Computed values

PET-OMat-S (machine-learned potential) gives CuAu-ordered InGaSb2 [P-4m2] (+0.8% uniaxial strain along [100]) a volume of 33.3 Å³/atom.